- FeB (001) (space group Pnma), 4.0 Å film: DFT-PBEsol density of states within about 0.2 eV of the Fermi level 0.411 states/eV per atom, spin polarisation near the Fermi level -34.14 %, largest spin moment on one atom 2.314 μB
- Zr₃C₂N (101̄0) (space group P6₃22), 9.7 Å film: r²SCAN+SOC density of states within about 0.2 eV of the Fermi level 0.370 states/eV per atom
- bcc Fe (space group Im-3m), (111) surface, 8.1 Å film: revPBE density of states within about 0.2 eV of the Fermi level 1.191 states/eV per atom, spin polarisation near the Fermi level 14.14 %, largest spin moment on one atom 2.745 μB
- alpha-Sn (001) (space group Fd3̄m), 19.9 Å film, hydrogen-capped: DFT (LDA) (remark: doubtful) density of states within about 0.2 eV of the Fermi level 0.031 states/eV per atom
- MnP-type NiSi (space group Pnma), (001) surface, 8.3 Å film: optB88-vdW density of states within about 0.2 eV of the Fermi level 0.438 states/eV per atom
- AgAuNi₂ (space group C2/m): DFT-PBE density of states within about 0.2 eV of the Fermi level 1.173 states/eV per atom, mean Fermi velocity 2.808 10⁵ m/s, spin polarisation near the Fermi level -63.04 %, largest spin moment on one atom 0.460 μB
- WC-type MoP: DFT-PBEsol density of states within about 0.2 eV of the Fermi level 0.403 states/eV per atom, mean Fermi velocity 6.075 10⁵ m/s
- ScZrCu2 (space group P4/mmm), (110) surface, 4.5 Å film: DFT-r2SCAN density of states within about 0.2 eV of the Fermi level 1.207 states/eV per atom
- fcc La (001), 10.2 Å film: DFT-PBE density of states within about 0.2 eV of the Fermi level 1.976 states/eV per atom
- Co₂C (100) (space group Pnnm), 8.6 Å film: DFT (LDA) density of states within about 0.2 eV of the Fermi level 1.045 states/eV per atom, spin polarisation near the Fermi level -41.75 %, largest spin moment on one atom 0.739 μB
- Ru2Rh (space group Cmcm), (001) surface, 10.7 Å film: DFT-PBEsol density of states within about 0.2 eV of the Fermi level 1.330 states/eV per atom
- Ag, (101̄0)-oriented film, about 7 Å thick: DFT-PBEsol (remark: doubtful) density of states within about 0.2 eV of the Fermi level 0.267 states/eV per atom
- Al, (110)-oriented film, about 7 Å thick: DFT-PBE density of states within about 0.2 eV of the Fermi level 0.393 states/eV per atom
- Y₂Ca₂CAs₂ (space group P6̄m2): DFT-PBEsol (remark: doubtful) density of states within about 0.2 eV of the Fermi level 0.109 states/eV per atom
- AgAu₂ (112̄0) (space group P3̄m1), 5.8 Å film: DFT-PBE (remark: doubtful) density of states within about 0.2 eV of the Fermi level 0.409 states/eV per atom
- Al₇Cu (112̄0) (space group R3̄m), 5.7 Å film: DFT (LDA) density of states within about 0.2 eV of the Fermi level 0.454 states/eV per atom
- ordered Ta₀.₅Nb₀.₅, (010)-oriented film, about 14 Å thick ({110} on the underlying cubic axes): SCAN density of states within about 0.2 eV of the Fermi level 1.238 states/eV per atom
- MoTa (space group Cmmm): DFT-PBEsol density of states within about 0.2 eV of the Fermi level 0.726 states/eV per atom, mean Fermi velocity 6.459 10⁵ m/s
- beta-MoTe₂, nanosheet, 1 layer: DFT-r2SCAN density of states within about 0.2 eV of the Fermi level 0.224 states/eV per atom
- B11 CuTi (101), 8.3 Å film: DFT-PBE density of states within about 0.2 eV of the Fermi level 1.032 states/eV per atom
- alpha-PtTi: WC density of states within about 0.2 eV of the Fermi level 1.016 states/eV per atom, mean Fermi velocity 3.376 10⁵ m/s
- Cu₅Mn (001) (space group P2/m), 19.0 Å film: DFT-PBE density of states within about 0.2 eV of the Fermi level 0.450 states/eV per atom, spin polarisation near the Fermi level -30.00 %, largest spin moment on one atom 3.332 μB
- θ-CuAl₂ (100), 12.0 Å film: r²SCAN+rVV10 (remark: doubtful) density of states within about 0.2 eV of the Fermi level 0.331 states/eV per atom
- FeCo (001) (space group Imma), 4.0 Å film: DFT-PBEsol density of states within about 0.2 eV of the Fermi level 0.803 states/eV per atom, spin polarisation near the Fermi level -54.20 %, largest spin moment on one atom 2.773 μB
- WNb₂CN₂ (space group Amm2): DFT-PBEsol density of states within about 0.2 eV of the Fermi level 0.124 states/eV per atom
- VPtNi (space group C2/c), (001) surface, 10.7 Å film: DFT-PBEsol density of states within about 0.2 eV of the Fermi level 0.895 states/eV per atom
- PtRhO₄ (space group Cmmm): WC density of states within about 0.2 eV of the Fermi level 0.667 states/eV per atom
- AlWN₂ (112̄0) (space group P3m1), 8.9 Å film: rSCAN density of states within about 0.2 eV of the Fermi level 0.252 states/eV per atom
- CoTe2 (space group Pnnm): DFT-PBE density of states within about 0.2 eV of the Fermi level 0.913 states/eV per atom
- pyrite-type PdSe₂ (100), 6.2 Å film: DFT-PBEsol density of states within about 0.2 eV of the Fermi level 0.262 states/eV per atom
- Al₃Co₂ (100) (space group C2/m), 3.7 Å film: DFT-PBE density of states within about 0.2 eV of the Fermi level 0.630 states/eV per atom
- Ta2VN3 (space group P-62m), (10-11) surface, 7.2 Å film: DFT (LDA) density of states within about 0.2 eV of the Fermi level 0.518 states/eV per atom